Computed values

α-alumina, complex formed by hafnium replacing aluminum and nitrogen replacing oxygen, in its lowest form at each charge by r²SCAN (remark: not checked against measurements) -> trap level E$_t$ − E$_v$ (+/0) 1.44 eV, pressure dependence of the (+1/0) level above E$_V$, d(E$_T$ − E$_V$)/dP 0 meV/GPa, pressure coefficient of the (+1/0) transition level relative to the conduction band, as depth below the CBM 50 meV/GPa
Ge-doped Pbcn Hf$_{0.75}$Zr$_{0.25}$O$_2$ (3.12 cat.% Ge), stress-free, one quasi-random Hf23Zr8GeO64 cell by HSE06 on r2SCAN+rVV10 geometries (remark: not checked against measurements) -> top of the occupied states relative to that of the polar Pca2_1 phase, anion-aligned -0.38 eV, CBM relative to the polar Pca21 phase's CBM, anion-aligned -0.17 eV